rhombohedral In2Sr2Ba3Se6 [R-3m] was studied in r²SCAN, where its D_calc equals 4.85 g/cm^3, its decomposition energy (negative if stable) equals 55 meV atom⁻¹ and its E_coh equals 4.17 eV/atom. The (101) surface of CdBe4Te5 [P-4m2] was studied in r²SCAN+rVV10 (remark: may be polar), where its surface energy per unit area equals 0.5 J m-2.